First-principles data

[r²SCAN] NbZr₃ (space group Pmm2): ΔH_f = 0.10 eV per atom
[PET-OMat-S (machine-learned potential)] TiNb2N (space group P4/nmm): mean atomic volume = 14.3 Å³/atom
[rev-vdW-DF2] SnPt₃Te₈ (space group C2/m): ΔH_f = -0.25 eV per atom
[PBEsol] TiIrMgAl (space group F4̄3m): mean atomic volume = 14.8 Å³/atom
[r2SCANh] PbCd₃Te₄ (space group Cm): mean atomic volume = 35.8 Å³/atom
[r²SCAN] Ag₄Zn₂Si₂Se₃S₅ (space group P1), +1.5% uniaxial strain along [100]: E_strain = 1.272 meV/atom, σ_uniaxial (tensile > 0) = 1.239 GPa
[HSE06] YScO₄ (space group Cm), at 3 GPa: theoretical minimum direct energy gap = 5.683 eV
[PET-OMat-S (machine-learned potential)] Pt₃Au₆Zn₂Hg (space group Cmm2): bulk elastic modulus = 135 GPa
[PET-MAD-S 1.6 (machine-learned potential)] NbWV₂Si₄ (space group Pmm2) (remark: doubtful: it relaxed to a cell whose proportions differ from the given one's by over 8%): lowest optical-branch frequency at the BZ center (negative for an imaginary mode) = 122.8 cm⁻¹
[PBEsol] RbNaAuBi (space group Ama2): lowest optical-branch frequency at the BZ center (negative for an imaginary mode) = 21.66 cm⁻¹
[PBEsol] Fe₂Pd₃Zn (space group P4/mmm): D(E) averaged from about 0.2 eV below to about 0.2 eV above E_F = 0.540 states/eV per atom, electron spin polarization in an energy window around E_F = -50.11 %, Voigt–Reuss–Hill shear modulus = 80.44 GPa, VRH-averaged elastic modulus E = 210.6 GPa, elastic modulus C11 = 315.3 GPa, elastic modulus C12 = 85.14 GPa
[rigid-ion Morse (force field)] Ruddlesden-Popper Sr₃Fe₂O₆, +1.5% shear strain between [001] and [110] (remark: not the ground state; without LO-TO splitting): top zone-centre optical mode = 644 cm⁻¹
[PBEsol] cristobalite-type PNO (space group I2₁2₁2₁) (remark: without LO-TO splitting): top zone-centre optical mode = 1255 cm⁻¹
[M06-2X] Y₂ScInN₄ (space group P4/mmm), -0.5% biaxial strain in the (001) plane (remark: doubtful): theoretical bandgap = 3.99 eV
[rev-vdW-DF2] ordered MnIn₀.₅Al₀.₅ (space group P4/mmm): ΔH_f = 0.02 eV per atom
[PBEsol] NaLa₂TaS₄O₂ (space group P1) (remark: doubtful): harmonic average of the effective mass of holes over crystal directions = 0.698 m_e
[PBEsol] Hg₃Mg₅S₅Se₃ (space group P3m1): ΔH_f = -0.91 eV per atom
[HSE06] CsAgPbF₆ (space group P312), on the lattice of CsNaPbF6: theoretical minimum direct energy gap = 2.874 eV
[optB86b-vdW] V₆SnSb (space group Pm3̄) (remark: doubtful: it includes the strain energy of another functional's geometry): ΔH_f = -0.15 eV per atom
[HSE12s] Zr₂O (space group P3̄m1): lowest optical-branch frequency at the BZ center (negative for an imaginary mode) = 126.8 cm⁻¹
[PET-OMAD-S (machine-learned potential)] ZrLiSi (space group P6̄m2): lowest optical-branch frequency at the BZ center (negative for an imaginary mode) = 149.0 cm⁻¹
[LDA] W2Ti2S7Se (space group P3m1) (remark: doubtful: it includes the strain energy of another functional's geometry): ΔH_f = -1.12 eV per atom
[PBE0-1/3] TlCu₃O₂ (space group P3̄m1): theoretical bandgap = 2.57 eV
[r²SCAN] K₂AlH₅ (space group P4/mmm): ΔH_f = -0.32 eV per atom